With PBEsol on HSE06 geometries, we obtain for a P-on-Al substitution (P_Al) in sapphire (Al2O3) (charge -1, spin 1/2, about C3 symmetry, nucleus: Al with 6 O at 1.84 to 1.98 Å, 3.19 Å from the atom with the most spin, mean of 3 alike) a ²⁷Al nuclear quadrupole coupling constant (NQCC) of -3.82 MHz and an integrated spin magnetization in the atom's Voronoi volume of 0.000 electrons.
With PBEsol on HSE06 geometries, we obtain for a vacancy on the Al sublattice (V_Al) in wurtzite AlN (charge -1, spin 1, about Cs symmetry, nucleus: Al with 4 N at 1.87 to 1.89 Å, 1.87 Å from the atom with the most spin, mean of 2 alike) a ²⁷Al nuclear quadrupole coupling constant (NQCC) of -3.81 MHz and an integrated spin magnetization in the atom's Voronoi volume of 0.001 electrons.